{"formula": "Al guest atoms at the symmetric (20-21)[1-210] tilt boundary of hcp Ru", "case": "substituting for Ru, 1.39 solute atoms per nm²", "xc": "r2SCAN meta-GGA", "shortest Al–Ru interatomic distance [Å]": 2.69, "aluminum solute charge by Bader partitioning [e]": 1.85, "expansion normal to the boundary relative to the clean boundary [Å]": 0.01}